First-principles data

crystal	symmetry	case	method	remark	isotropic ¹⁰⁵Pd hyperfine coupling a [MHz]	anisotropic hyperfine parameter b for ¹⁰⁵Pd (A∥ = a + 2b) [MHz]
β-gallia	C2/m, No. 12	substitutional Pd on the Ga site, charge -1, spin 1, on the Ga site with 6 O at a mean 2.00 Å, about Cs symmetry, nucleus: Pd with 6 O at 2.12 to 2.24 Å, part of the defect and with the most spin	DD-PBE0 on HSE06 geometries	transition-metal guests' couplings missed their lab check; the orbital term is left out, and may be large	106	3.41